{"formula": "Zr4WZn3", "sg": "P4/mmm", "case": "(110) surface, 7.1 Å film", "xc": "DFT-r2SCAN", "density of states within about 0.2 eV of the Fermi level [states/eV per atom]": 1.084}
{"formula": "MgNbCo2(110) surface", "sg": "P4/mmm, No. 123", "case": "8.6 Å film", "xc": "DFT-r2SCAN", "density of states within about 0.2 eV of the Fermi level [states/eV per atom]": 0.723, "spin polarisation near the Fermi level [%]": -12.03, "largest spin moment on one atom [μB]": 1.127}
{"formula": "MgPd3P", "case": "(010) thin film, about 8 Å thick (on the ordered crystal's own axes), with Zn for the outermost Mg", "xc": "DFT-HSE06", "density of states within about 0.2 eV of the Fermi level [states/eV per atom]": 0.359}
{"formula": "La2Mn2CGe2(010) surface", "sg": "C2/m, No. 12", "case": "6.1 Å film", "xc": "HISS", "density of states within about 0.2 eV of the Fermi level [states/eV per atom]": 0.248, "spin polarisation near the Fermi level [%]": 28.70, "largest spin moment on one atom [μB]": 3.413}